intergranular diffusion of Zn along the Σ5 (310)[001] symmetrical tilt boundary in fcc Cu by r2SCAN meta-GGA (remark: this method missed its lab check) → activation energy for migration of the Zn–vacancy pair on Cu sites along [001] 0.65 eV, activation energy for migration of the Zn–vacancy pair on Cu sites along [1-30] 0.75 eV, E<sub>m</sub>^[001] (Zn interstitial/interstitialcy) 0.50 eV